Computed values

r2SCAN meta-GGA run on NiSi (Pnma), N-N pair (N off-centre on a vacant Ni site), MnP type structure, 96-site supercell, 2.60 Å apart, on lattice sites 2.65 Å apart, sharing no host neighbours, one N beside 3 Si, one N beside 3 Si and 1 Ni finished: off-centre shift of nitrogen relative to its lattice site = 1.11 Å